DFT results

We ran r2SCAN on Zn$_3$Se$_2$S (space group Cc) and found that its modulus of elasticity in shear is 32 GPa and its elastic modulus is 83 GPa.

We ran r2SCAN+rVV10 on Zr$_2$RuGa$_3$ (space group P6$_3$/mmc) and found that its density ρ is 8.25 g cm⁻³, its energy above the convex hull of competing phases is 25 meV atom⁻¹, its cohesive energy is 5.29 eV/atom and its DOS(E$_F$) is 0.52 per eV per atom.

We ran r2SCAN on Ca$_2$BiGaO$_6$ (space group P2$_1$/c) and found that its density ρ is 6.21 g cm⁻³, its energy above the convex hull of competing phases is 8 meV atom⁻¹ and its cohesive energy is 4.84 eV/atom.

When Cs$_2$TcI$_4$Cl$_2$ (space group I4/mmm) is calculated with r2SCAN+rVV10, the magnetization M is 0.0 μ_B/atom.